First-principles data

TeSeO<sub>4</sub> (space group Ima2) was studied in r2SCANh, where its magnetic moment per atom equals 0.0 μB/atom.
Within DFT-r2SCAN, Sc<sub>2</sub>Cd<sub>2</sub>O<sub>5</sub> (space group Amm2) is found to have a magnetic moment per atom of 0.0 μB/atom.
Within DFT-r2SCAN, AuMnSi<sub>2</sub> (space group P4/mmm) is found to have a magnetic moment per atom of 0.1 μB/atom.
Within r2SCAN+rVV10, C14 Laves phase Fe<sub>2</sub>Nb is found to have a magnetic moment per atom of 1.5 μB/atom.
BeScON (space group Pca21) was studied in r2SCANh, where its magnetic moment per atom equals 0.0 μB/atom.
Within DFT-r2SCAN, Cu3Mg2GaO8 (space group P4332) is found to have a magnetic moment per atom of 0.0 μB/atom.
Within DFT-r2SCAN, V<sub>5</sub>Ga<sub>2</sub>S<sub>8</sub> (space group P1) is found to have a magnetic moment per atom of 0.0 μB/atom.
Within DFT-r2SCAN, Mn<sub>4</sub>MgGe<sub>3</sub> (space group P4mm) is found to have a magnetic moment per atom of 0.0 μB/atom.
Within r2SCAN+U, NbMn<sub>2</sub>O<sub>6</sub> (space group P4<sub>2</sub>nm) is found to have a magnetic moment per atom of 0.8 μB/atom.
Within r2SCAN+rVV10, Bi<sub>2</sub>VLu (space group P4/nmm) (remark: the magnetic order is undecided) is found to have a magnetic moment per atom of 0.0 μB/atom.
Ti<sub>8</sub>C<sub>5</sub> (space group R-3m) was studied in DFT-r2SCAN, where its magnetic moment per atom equals 0.0 μB/atom.
CoPd5Si2 (space group P-4) was studied in DFT-r2SCAN, where its magnetic moment per atom equals 0.0 μB/atom.